DFT results

crystal  symmetry  case  theory  remark  result  experimental value
WSSe  R3m  sheet, 2 layers  PBE0@PBE  doubtful  ionization energy 6.21 eV  -
GaIn$_{3}$Se$_{3}$S  Pm, no. 6  -  PBE+D3(BJ)  -  frequency of the lowest Γ-point optical mode (negative values denote imaginary frequencies) 43.56 cm-1  -
FeTl$_{2}$GeTe$_{4}$  I$\bar{4}$2m, no. 121  -  DFT (PBEsol)  -  magnetization M 0.50 μ_B/atom  -
cinnabar-type HgSe  -  -  DFT (PBEsol)  -  a 4.261 Å; c-axis lattice parameter 9.673 Å; density 9.155 g/cm^3; avg. NN distance r$_{NN}$ 2.537 Å; minimum interatomic distance 2.537 Å  HgSe (tiemannite, F-43m): density = 8.266 g/cm³
WTi$_{3}$Si$_{8}$  C2, no. 5  neutral antisite tungsten on the titanium sublattice (site 2 of 2), 36-atom cell  r2SCAN+D3(BJ)  -  near-Fermi-level density of states (DOS, window half-width ≈ 0.4 eV) 0.378 states/eV per atom  -
ZnCd  P$\bar{6}$m2, no. 187  -  DFT (PBE)  -  a 3.002 Å; c-axis lattice parameter 4.870 Å; density 7.767 g/cm^3; avg. NN distance r$_{NN}$ 2.989 Å; minimum interatomic distance 2.989 Å  -
Ti$_{3}$ScN$_{4}$  Cmmm, no. 65  carbon incorporated on the nitrogen sublattice (next to 1 Sc and 5 Ti), 25% C  DFT-LDA  -  near-Fermi-level density of states (DOS, window half-width ≈ 0.4 eV) 0.311 states/eV per atom  -
eta2-CuAl  -  gold incorporated on the copper sublattice (site 3 of 3), 1 in 15  AM05  doubtful: it includes the strain energy of another functional's geometry  energy of substitution -0.12 eV  -
Al$_{3}$Co$_{2}$  C2/m, no. 12  -  EAM (force field)  -  G$_{VRH}$ 41.00 GPa; Hill Young's modulus E$_{H}$ 107.5 GPa; Poisson's ratio (Voigt–Reuss–Hill average) 0.311  -
GaIn$_{3}$As$_{2}$Sb$_{2}$  Pm, no. 6  -  PBEsol+D3(BJ)  -  near-Fermi-level density of states (DOS, window half-width ≈ 0.4 eV) 0.393 states/eV per atom  -
SnBa$_{2}$O$_{4}$  I4/mmm, no. 139  (001) facet, 13.4 Å film  WC  -  CBM depth below vacuum 0.93 eV  -
SnGe$_{2}$Se$_{2}$Te  P3m1, no. 156  gallium incorporated on the tin sublattice, 1 in 4  DFT (PBE)  -  a 4.095 Å; c-axis lattice parameter 10.76 Å; average nearest-neighbor distance at the 3-coordinate dopant site 2.808 Å; ΔV$_{atom}$/V$_{atom}$ -2.153 %  -
hcp Mg  -  (10$\bar{1}$0) facet, 11.0 Å film  EAM (force field)  -  surface energy σ 0.38 J m-2  Mg (P63/mmc): mean surface energy = 0.79 J/m²
Ga$_{2}$AlB$_{3}$N$_{6}$  Cm, no. 8  (010) facet, 4.3 Å film  r2SCAN meta-GGA  -  ionization energy 5.11 eV  -
Ag2CuSn  P21/m  (010) surface, 6.9 Å film  RPBE  doubtful: it includes the strain energy of another functional's geometry  surface energy σ 0.55 J m-2  -
CuSnO$_{2}$  Cm, no. 8  freestanding sheet, 2 layers  rVV10  -  avg. NN distance r$_{NN}$ 1.977 Å; thickness between the outermost atoms 16.12 Å; mean interlayer d-spacing 9.675 Å  -
Al$_{2}$SeS  P3m1, no. 156  freestanding sheet, 2 layers  PBEsol+D3(BJ)  -  ionization energy 5.76 eV  -
Sn$_{4}$Cu  Ccce, no. 68  -  DFT (PBEsol)  -  near-Fermi-level density of states (DOS, window half-width ≈ 0.2 eV) 0.431 states/eV per atom; G$_{VRH}$ 17.63 GPa; Hill Young's modulus E$_{H}$ 48.29 GPa; Poisson's ratio (Voigt–Reuss–Hill average) 0.369; longitudinal sound velocity v$_{l}$ (polycrystalline) 3.332 km/s; speed of sound (shear waves, polycrystal) 1.517 km/s  -
Sn$_{5}$SiC$_{6}$  P31m, no. 157  -  PBE+D3  -  hole effective mass (harmonic mean over directions) 0.361 m₀  -
Ir$_{3}$Zr  -  film with its surfaces parallel to the (111) planes, about 9 Å thick, with Cd for the outermost Ir  SCAN  -  near-Fermi-level density of states (DOS, window half-width ≈ 0.2 eV) 0.443 states/eV per atom  -
SnGeN$_{2}$  Ima2, no. 46  -  DFT (PBE)  -  cell volume per atom 14.4 Å³ per atom  -
brezinaite (Cr$_{3}$S$_{4}$)  C2/m, no. 12  (001) facet, 10.8 Å film  PW91  -  near-Fermi-level density of states (DOS, window half-width ≈ 0.2 eV) 0.399 states/eV per atom; spin polarisation in the vicinity of the Fermi level 36.18 %; largest local magnetic moment (spin contribution) 3.086 Bohr magnetons  -
InSc$_{2}$Y$_{9}$N$_{12}$  C2/m, no. 12  -  PET-OMAD-S (machine-learned potential)  -  formation energy -1.72 eV per atom  -
Ga2NP  R3m  -  r2SCAN meta-GGA  -  near-Fermi-level density of states (DOS, window half-width ≈ 0.2 eV) 0.060 states/eV per atom  -
rutile TiO2  P42/mnm  (100) surface, 6.9 Å film  rSCAN  -  CBM depth below vacuum 5.78 eV  TiO2 (rutile, P42/mnm): electron affinity = 4 eV (single crystal, derived from Au barrier height, assuming effective mass 9 m0, Au Schottky barrier)
VSiC2  P3m1  neutral Si-on-C antisite (next to 4 V), 32-atom cell, from the pure elements  PET-MAD-S 1.6 (machine-learned potential)  -  formation enthalpy 3.20 eV  -
GeSi$_{5}$N$_{8}$  Pm, no. 6  gallium incorporated on the silicon sublattice (site 4 of 5), 1 in 10  DFT (PBEsol)  -  a 7.738 Å; length of lattice vector b 2.959 Å; c-axis lattice parameter 7.746 Å; average nearest-neighbor distance at the 4-coordinate dopant site 1.862 Å; ΔV$_{atom}$/V$_{atom}$ 2.280 %  -
Al$_{6}$P$_{2}$NAs$_{3}$  P31m, no. 157  -  MACE-MPA-0 (machine-learned potential)  -  formation energy -0.58 eV per atom  -
Pt$_{3}$S$_{2}$Se$_{4}$  P3m1, no. 156  neutral platinum vacancy (site 3 of 3), 36-atom cell, from the pure elements  PET-OMAD-S (machine-learned potential)  doubtful: it includes the strain energy of another functional's geometry  formation enthalpy 3.56 eV  -
Cs3P2BrCl8  C2/m  -  DFT (PBEsol)  -  cell volume per atom 29.5 Å³ per atom  -
WMoP3As  Cm  neutral As-on-Mo antisite, 36-atom cell, from the pure elements  r2SCAN meta-GGA  doubtful: it includes the strain energy of another functional's geometry  formation enthalpy 4.16 eV  -
BiLaO$_{2}$I$_{2}$  -  tin incorporated on the bismuth sublattice in a sheet, 1 in 4  DFT (PBE)  doubtful  work function Φ 6.23 eV  -